Formula; Space group; System; Functional; Remark; Result
Ta2Si; I4/mcm; interstitial N; r2SCAN + defect scattering theory; "not checked against measurements; spin-orbit coupling would change it"; "average residual resistivity per at.% over crystal directions, dilute limit 34.4 μΩ cm per at.%; dilute-limit defect resistivity per at.% for current along a 39.9 μΩ cm per at.%; residual resistivity increase per at.% of defects along [001], dilute limit 23.4 μΩ cm per at.%"
NiAl; Pm-3m; Cu on Al's site; r2SCAN + defect scattering theory; not checked against measurements; specific residual resistivity (dilute limit) 1.49 μΩ cm per at.%
PdSi; Pnma; interstitial Cl; LAK + defect scattering theory; "not checked against measurements; a host atom left its site as it relaxed"; average residual resistivity per at.% over crystal directions, dilute limit 63.3 μΩ cm per at.%
Nb; Im-3m, #229; substitutional tungsten atom (W_Nb); RPBE + defect scattering theory; -; specific residual resistivity (dilute limit) 0.411 μΩ cm per at.%